First-principles data

rhombohedral Pb2Na2TeSe2 (R-3m); r²SCAN+rVV10; shear modulus 19 GPa; Young's modulus 50 GPa
RbTaV2O8 (P2/c); r²SCAN+rVV10; shear modulus 36 GPa; Young's modulus 95 GPa
tetragonal Al2HgSiAs4 (I-42m); r²SCAN+rVV10; shear modulus 40 GPa; Young's modulus 103 GPa
LuPSe (Pnma); r²SCAN; shear modulus 57 GPa; Young's modulus 139 GPa
trigonal Zr18K8N27 (P-3m1); r²SCAN; shear modulus 72 GPa; Young's modulus 183 GPa
monoclinic Bi3GeVMoO12 (P2_1/m); r²SCAN; shear modulus 23 GPa; Young's modulus 56 GPa
monoclinic HfW2O8 (hafnium tungstate) (C2/m); r²SCAN; shear modulus 25 GPa; Young's modulus 55 GPa
rhombohedral AlNi6Ta4Zr2 (R-3m); r²SCAN; shear modulus 101 GPa; Young's modulus 258 GPa
VB (Pnma), no spin; r²SCAN; shear modulus 251 GPa; Young's modulus 582 GPa
Ca3Sc8In3S16 (R-3m); r²SCAN+rVV10; shear modulus 34 GPa; Young's modulus 85 GPa
monoclinic Sn3CeO8 (P2/c); r²SCAN; shear modulus 77 GPa; Young's modulus 199 GPa
monoclinic W15Li13N28 (C2/m); r²SCAN; shear modulus 122 GPa; Young's modulus 305 GPa